Computed values

| compound | system | method | remark | result |
|---|---|---|---|---|
| Si(100) 2×1 with both atoms of every dimer bearing one H | etch step (*Si)2(*SiH)SiH + H2O(g) + H2O(g) → (*Si)2(*SiH)Si(OH) + H2(g) + H2O(g) (H2O replacing H, with a second H2O as the proton's relay), 1.18 nm² cell | rev-vdW-DF2//r²SCAN+rVV10 | r2SCAN+rVV10 missed its lab check on barriers | activation barrier (from the adsorbed state) 1.15 eV; transition-state energy (relative to the separated reactants) 0.59 eV; reverse barrier (from the adsorbed products) 1.62 eV; overall barrier (largest rise from any state to a later one, desorption included) 1.15 eV |
| SiO$_{2}$(101) surface (α-cristobalite) bearing 4.9 OH/nm² as single silanols | reaction O-H* + SiMe3Cl + H2O → O-SiMe3* + HCl + H2O (first ligand exchange), 1.63 nm² cell | ωB97M-V//r²SCAN+rVV10 | r2SCAN+rVV10 missed its lab check on barriers | activation barrier (from the adsorbed state) 1.21 eV; transition-state energy (relative to the separated reactants) -0.05 eV; reverse barrier (from an intermediate) 1.03 eV |